monoclinic ThY5N6 (C2/m)
functional: DFT-r2SCAN
K0: 171 GPa

monoclinic Zn24Hg7PbSe32 (Cm)
functional: HSEsol
V/N: 23.9 Å³/atom